Calculated properties

Within DFT (r2SCAN), the Mg(Ga)–Si(Ga) complex in cubic GaP (charge 0, Cs symmetry) is found to have a mean distance from Si to 4 P neighbours (for the defect's Si, 64-site cell, one k-point) of 2.278 Å and a net spin moment of 0 μB.